Simulation summary

- 4H-SiC (No. 186), point defect Fe_i, in its lowest form at each charge: DD-r2SCAN (remark: not checked against measurements) minimum eigenvalue of the elastic dipole tensor P(q = +2), electron chemical potential at the VBM (positive for a defect that expands the host) -1.5 eV, intermediate principal value of the elastic dipole tensor (positive = expansive) for charge state +2, Fermi level at the VBM 12.1 eV, largest eigenvalue of the defect force-dipole tensor at charge +2, with the Fermi level at the valence band edge (positive when the defect expands the lattice) 12.1 eV
- diamond cubic Si, B_Si–Cu_i pair, in its lowest form at each charge: hybrid DFT (HSE06) P_min (q = 0), lowest principal value of the elastic dipole tensor Pij (P > 0 for expansion) -7.4 eV, median of the three elastic dipole tensor eigenvalues for the defect with charge 0 (positive when the crystal tends to expand) -5.9 eV, largest principal value of the elastic dipole tensor in charge state 0 (positive for lattice expansion) -5.9 eV